When a (2-1-13)-oriented surface of FeCuO3 (R-3) is calculated with r2SCAN+U (remark: perhaps lowered by a distortion), the γ_surf is 1.53 J/m2.